First-principles data

1. hexagonal CdTe (P6$_4$22), conduction-band electrons: HSE06+SOC Seebeck coefficient α for a doping density of 1e+18/cm³ at 300 K -174 μV/K, Seebeck coefficient α for a doping density of 1e+19/cm³ at 300 K -53 μV/K
2. rhombohedral LaLuO$_3$ (R$\bar{3}$), hole-type charge carriers: r²SCAN+SOC Seebeck coefficient α for a doping density of 1e+18/cm³ at 300 K 728 μV/K, Seebeck coefficient α for a doping density of 1e+19/cm³ at 300 K 529 μV/K, Seebeck coefficient α for a doping density of 1e+20/cm³ at 300 K 332 μV/K, Seebeck coefficient α for a doping density of 1e+21/cm³ at 300 K 140 μV/K
3. trigonal Ba$_3$Y$_2$WO$_9$ (P$\bar{3}$m1), hole-type charge carriers: HSE06+SOC Seebeck coefficient α for a doping density of 1e+18/cm³ at 300 K 611 μV/K, Seebeck coefficient α for a doping density of 1e+19/cm³ at 300 K 415 μV/K, Seebeck coefficient α for a doping density of 1e+20/cm³ at 300 K 237 μV/K, Seebeck coefficient α for a doping density of 1e+21/cm³ at 300 K 130 μV/K
4. hexagonal InAl$_3$Te$_4$ (P6$_3$mc), conduction-band electrons: HSE06+SOC Seebeck coefficient α for a doping density of 1e+18/cm³ at 300 K -519 μV/K, Seebeck coefficient α for a doping density of 1e+19/cm³ at 300 K -323 μV/K, Seebeck coefficient α for a doping density of 1e+20/cm³ at 300 K -149 μV/K, Seebeck coefficient α for a doping density of 1e+21/cm³ at 300 K -52 μV/K
5. Pt2TeSe3 (C2/m), holes: HSE06+SOC Seebeck coefficient α for a doping density of 1e+18/cm³ at 300 K 523 μV/K, Seebeck coefficient α for a doping density of 1e+19/cm³ at 300 K 361 μV/K, Seebeck coefficient α for a doping density of 1e+20/cm³ at 300 K 168 μV/K, Seebeck coefficient α for a doping density of 1e+21/cm³ at 300 K 24 μV/K
6. Al2Si2O7 (C2/c), electrons: r²SCAN+SOC Seebeck coefficient α for a doping density of 1e+18/cm³ at 300 K -388 μV/K, Seebeck coefficient α for a doping density of 1e+19/cm³ at 300 K -198 μV/K, Seebeck coefficient α for a doping density of 1e+20/cm³ at 300 K -61 μV/K
7. cubic YSc$_3$O$_6$ (Ia$\bar{3}$), conduction-band electrons: HSE06+SOC Seebeck coefficient α for a doping density of 1e+18/cm³ at 300 K -500 μV/K, Seebeck coefficient α for a doping density of 1e+19/cm³ at 300 K -304 μV/K, Seebeck coefficient α for a doping density of 1e+20/cm³ at 300 K -127 μV/K, Seebeck coefficient α for a doping density of 1e+21/cm³ at 300 K -32 μV/K
8. monoclinic Zn(N$_3$)$_2$ (P2$_1$/c), conduction-band electrons: HSE06+SOC (remark: The electrons are so heavy that they may hop rather than move in bands, which the calculation assumes) Seebeck coefficient α for a doping density of 1e+18/cm³ at 300 K -720 μV/K, Seebeck coefficient α for a doping density of 1e+19/cm³ at 300 K -521 μV/K, Seebeck coefficient α for a doping density of 1e+20/cm³ at 300 K -322 μV/K, Seebeck coefficient α for a doping density of 1e+21/cm³ at 300 K -118 μV/K
9. monoclinic SrTiGeO$_5$ (P2$_1$/c), conduction-band electrons: HSE06+SOC Seebeck coefficient α for a doping density of 1e+18/cm³ at 300 K -540 μV/K, Seebeck coefficient α for a doping density of 1e+19/cm³ at 300 K -345 μV/K, Seebeck coefficient α for a doping density of 1e+20/cm³ at 300 K -172 μV/K, Seebeck coefficient α for a doping density of 1e+21/cm³ at 300 K -75 μV/K
10. orthorhombic ZnTe (Cmcm), conduction-band electrons: r²SCAN+SOC (remark: The undoped crystal's own electrons and holes change the coefficient by 10 μV/K or more up to 10²¹ per cm³ at 300 K, up to 10²¹ at 600 K and up to 10²¹ at 900 K, and the second set's often at heavier doping and lower temperature too. Those values, of which some even have their sign reversed, hang on the overlap, and on giving electrons and holes the same relaxation time. r2SCAN can close a real gap) Seebeck coefficient α for a doping density of 1e+18/cm³ at 300 K 9 μV/K, Seebeck coefficient α for a doping density of 1e+19/cm³ at 300 K 9 μV/K, Seebeck coefficient α for a doping density of 1e+20/cm³ at 300 K 9 μV/K, Seebeck coefficient α for a doping density of 1e+21/cm³ at 300 K 9 μV/K
11. orthorhombic LuIrSi (Pnma), conduction-band electrons: r²SCAN+SOC (remark: The undoped crystal's own electrons and holes change the coefficient by 10 μV/K or more up to 10²¹ per cm³ at 300 K, up to 10²¹ at 600 K and up to 10²¹ at 900 K, and the second set's often at heavier doping and lower temperature too. Those values hang on the overlap, and on giving electrons and holes the same relaxation time. HSE06 gives these bands no gap) Seebeck coefficient α for a doping density of 1e+18/cm³ at 300 K -5 μV/K, Seebeck coefficient α for a doping density of 1e+19/cm³ at 300 K -5 μV/K, Seebeck coefficient α for a doping density of 1e+20/cm³ at 300 K -5 μV/K, Seebeck coefficient α for a doping density of 1e+21/cm³ at 300 K -6 μV/K
12. orthorhombic Te$_2$SO$_7$ (Pmn2$_1$), hole-type charge carriers: r²SCAN+SOC Seebeck coefficient α for a doping density of 1e+18/cm³ at 300 K 620 μV/K, Seebeck coefficient α for a doping density of 1e+19/cm³ at 300 K 422 μV/K, Seebeck coefficient α for a doping density of 1e+20/cm³ at 300 K 229 μV/K, Seebeck coefficient α for a doping density of 1e+21/cm³ at 300 K 69 μV/K